When Ca₄PdGa (C2/c, No. 15) is calculated with DFT (r2SCAN), the mean atomic volume is 29.9 A^3/atom.
We ran r²SCAN+rVV10 on C10H11NO4 (P-1) and found that its avg. Bader charge (C) is 0.48 e, its avg. Bader charge (H) is 0.13 e, its avg. Bader charge (O) is -1.23 e and its avg. Bader charge (N) is -1.32 e.
When Ba₃InSn₈ (P3m1, No. 156) is calculated with DFT (r2SCAN), the DOS at EF with SOC is 0.33 per eV per atom.
We ran DFT (r2SCAN) on LaNi₂RuB (P4/mmm, No. 123) and found that its electron occupation of the 5d subshell per lanthanum atom is 2.3, its occupied La 5d band center relative to the Fermi level is -2.95 eV, its electron occupation of the 4f subshell per lanthanum atom is 0.3, its occupied La 4f band center relative to the Fermi level is -2.01 eV, its electron occupation of the 3d subshell per nickel atom is 8.8 and its occupied Ni 3d band center relative to the Fermi level is -2.12 eV.
When C₁₇H₁₁LaO₁₁ (P1̄, No. 2) is calculated with r²SCAN+rVV10, the Bader volume averaged over La sites is 18.0 Å³, the Bader volume averaged over H sites is 4.7 Å³, the Bader volume averaged over C sites is 8.6 Å³ and the Bader volume averaged over O sites is 16.0 Å³.
We ran DFT (r2SCAN) on MgTaB4 (Immm) and found that its modulus of elasticity in shear is 220 GPa, its elastic modulus is 503 GPa, its Poisson's ratio (μ) is 0.15, its density ρ is 7.51 g/cm³, its bulk modulus B is 234 GPa and its AU is 0.17.
When CaAl (I4/mmm, No. 139) is calculated with DFT (r2SCAN), the imaginary part of the interband dielectric function at 3 eV is 8.0 and the imaginary part of the interband dielectric function at 5 eV is 4.6.
When Ca₃FeRhO₆ (R3̄c, No. 167) is calculated with hybrid DFT (HSE06), the calculated Eg (direct) is 2.84 eV.
When Rb₃Ba₂UTe₆ (C2/m, No. 12) is calculated with r²SCAN+rVV10, the U spin moment magnitude (with SOC) is 1.52 Bohr magnetons.
We ran DFT (r2SCAN) on Sr₂Cu₂S₃ (C2/m, No. 12) and found that its ΔHf is -1.44 eV/atom.
We ran DFT (r2SCAN) on Sc₂N (P6₃mc, No. 186) and found that its logarithmic derivative of the magnetic moment with respect to volume is 2.01 and its bulk modulus B is 102 GPa.
When La₃Mg₄ (I4/mmm, No. 139) is calculated with DFT (r2SCAN), the unscreened free-electron (Drude) plasma energy is 4.19 eV, the minimum unscreened plasma energy over polarizations is 2.99 eV, the first (lowest) plasmon energy is 10.50 eV, the plasmonic FOM (−Re ε/Im ε) at 633 nm is 0.63, the solar absorptivity of the opaque material is 31 % and the daylight transmittance of a 10 nm film is 23 %.